DFT results

gallium nitride in P63mc, Mn_Ga at the perfect basal screw dislocation, Burgers vector 1/3⟨11-20⟩, line along ⟨11-20⟩, core structure: shuffle set, in the middle of a six-membered ring, one defect per 12.7 Å of line
functional: r2SCAN
distance between Mn and its closest neighboring atom at the core, charge 0: 1.98 angstrom
Loewdin partial charge of the manganese atom at the dislocation core, for overall defect charge 0: 1.42 e
m_Hirshfeld(Mn) at the dislocation core, q = 0: 3.69 Bohr magnetons
distance of the lowest-energy site from the dislocation core centre, charge state 0: 1.3 angstrom
ΔV/V (Voronoi) of its most favorable site in the clean core (q = 0): 2.1 %

aluminum arsenide in F-43m, Mn on Al's site at the As core of the perfect 60° dislocation, Burgers vector 1/2⟨110⟩, line along ⟨110⟩, glide plane (111), core structure: glide set, with a 5/7 ring and a single period, one defect per 16.1 Å of line
functional: r2SCAN
distance between Mn and its closest neighboring atom at the core, charge +1: 2.52 angstrom
Loewdin partial charge of the manganese atom at the dislocation core, for overall defect charge +1: 1.08 e
m_Hirshfeld(Mn) at the dislocation core, q = +1: 4.41 Bohr magnetons
distance of the lowest-energy site from the dislocation core centre, charge state +1: 3.0 angstrom
ΔV/V (Voronoi) of its most favorable site in the clean core (q = +1): 0.1 %